First-principles data

Co2Ni2AsP in Imma | DFT (r2SCAN) | highest phonon frequency at q = 0 for the cell used in the calculation: 455.9 1/cm
GaZn2AuY in No. 119 | DFT (LDA) | ΔH_f: -0.51 eV/atom
Na2RbOCl in No. 127 | DFT-PBEsol | Hill-averaged shear modulus G_H: 16.50 GPa | VRH-averaged elastic modulus E: 39.41 GPa | C11: 61.25 GPa | C12: 7.84 GPa | C13: 3.14 GPa | C33: 45.52 GPa
Al2GaIn3N6 in No. 156, under biaxial strain of +1.2% in the (0001) plane | DD-r²SCANH | computed min. direct gap: 1.996 eV
IrWTa2 in No. 225 | SevenNet-0 (machine-learned potential) | v_L (polycrystal): 3.897 km s⁻¹ | v_t (polycrystal): 0.821 km s⁻¹ | θ_D^el: 109.1 K
NbTaN2 in No. 38 | PET-OMat-S (machine-learned potential) | ΔH_f: -1.09 eV/atom
CuTl2PS2 in I-4m2 | DFT (r2SCAN) (remark: doubtful; metallic, and in good metals electrons carry most of the heat; the lattice part leaves out scattering by electrons, so may be too high) | c-axis κ_lat at room temperature: 2.929 W m⁻¹ K⁻¹
PdAuSb in No. 216 | DFT (r2SCAN) | V/N: 21.3 Å3/atom
PbSr2O4 in No. 139 | DFT-PBEsol (remark: without LO-TO splitting) | highest phonon wavenumber at q = 0 (without LO–TO splitting): 637 1/cm
Cd2KCsCl4Br2 in No. 139 | DFT (r2SCAN) | ΔH_f: -1.67 eV/atom
InTi3 in No. 123 | HSEsol+SOC | average DOS within approximately ±0.2 eV of the Fermi level: 0.582 states/eV per atom | average Fermi velocity: 3.871 10⁵ m/s
SnInCuTe4 in No. 82 | DFT-PBEsol | V/N: 31.9 Å3/atom
Ta3Mo5 in Fmmm | hybrid DFT (HSE06) | computed energy gap: 0.00 eV
W4Se5STe2 in No. 8 | rVV10 | CBM effective mass: 0.49 m_e
GaRuSr2 in No. 160, under biaxial strain of +1.5% in the (0001) plane | DFT (r2SCAN) | lattice parameter a: 4.336 Å | density: 4.265 g/cm3 | average nearest-neighbour interatomic distance: 2.879 Å | smallest first-neighbour distance of ruthenium: 2.504 Å | longest Ru bond length in the first coordination shell: 2.504 Å | ε_⊥ (normal to the (0001) plane): -0.795 %
BeHgZnSe3 in Imm2 | hybrid DFT (HSE06) | computed min. direct gap: 1.660 eV
CaTe3 in No. 41 | DFT (r2SCAN) | ΔH_f: -0.80 eV/atom
wurtzite GaP in No. 186, under biaxial strain of +1.5% in the (10-10) plane | r²SCAN+D3(BJ)-ATM | elastic strain energy: 5.513 meV atom⁻¹ | mean in-plane stress σ_∥ (positive = tensile): 2.876 GPa
CrSbF6 in No. 148 | DFT (r2SCAN) | density: 4.145 g/cm3 | average nearest-neighbour interatomic distance: 1.950 Å | mean bond length between the Cr site and its 6 nearest neighbours: 1.914 Å
CsErS2 in R-3m, +1.2% biaxial strain in the (0001) plane | hybrid DFT (HSE06) | magnetic moment: 0.75 μB per atom
PbLa2SnO6 in R3 | DFT-PBEsol | lowest zone-center optical phonon frequency (negative if imaginary): 84.03 1/cm | mean high-frequency relative permittivity: 5.226 | n_∞ (orientational average): 2.286 | double refraction (n_e − n_o): -0.054
CaSrGe2Se4 in No. 10, (001) plane strained biaxially by +2.4%, remaining dimensions unchanged | optB88-vdW | computed min. direct gap: 1.309 eV
InGa3AsBi3 in No. 38 | HISS | V/N: 30.3 Å3/atom
AlGa3As2Sb2 in No. 156 | DFT-PBEsol (remark: without LO-TO splitting) | highest phonon wavenumber at q = 0 (without LO–TO splitting): 345 1/cm
MoP in No. 194 | DFT (r2SCAN) | density: 7.289 g/cm3 | average nearest-neighbour interatomic distance: 2.457 Å | lattice parameter a: 3.230 Å | c lattice constant: 6.402 Å | minimum distance from Mo to any other atom: 2.457 Å; vs observed: MoP (P-6m2): density 7.34 g/cm³
Zr3Te in No. 223 | DFT (r2SCAN) (remark: without LO-TO splitting) | highest phonon wavenumber at q = 0 (without LO–TO splitting): 215 1/cm
SnRb2Cl6 in No. 148 | DFT-PBEsol | density: 3.235 g/cm3 | average nearest-neighbour interatomic distance: 2.687 Å | lattice parameter a: 7.146 Å | c lattice constant: 17.49 Å | mean bond length between the Sn site and its 6 nearest neighbours: 2.446 Å
InSc2N3 in No. 164 | DFT-PBEsol | C33: 384.6 GPa | C44: 102.4 GPa | ν_H: 0.244 | v_L (polycrystal): 7.928 km s⁻¹ | v_t (polycrystal): 4.612 km s⁻¹ | θ_D^el: 671.9 K
RhKSe2 in No. 164, lattice parameters set to KRhS2 values | hybrid DFT (HSE06) | lowest zone-center optical phonon frequency (negative if imaginary): 132.7 1/cm
MgRhPdZn in F-43m | DFT-PBEsol | lowest zone-center optical phonon frequency (negative if imaginary): 161.2 1/cm
SnAu2GeTe4 in No. 42, lattice parameters set to Ag2SnGeTe4 values | DFT (r2SCAN) | lowest zone-center optical phonon frequency (negative if imaginary): -26.47 1/cm
Mg3SnSe4 in Cmmm | DFT-PBEsol (remark: without LO-TO splitting) | highest phonon wavenumber at q = 0 (without LO–TO splitting): 276 1/cm